Computed values

With r²SCAN, we obtain for Cd<sub>2</sub>SeS in #33 a modulus of elasticity in shear of 16 GPa and a Young's modulus E of 43 GPa.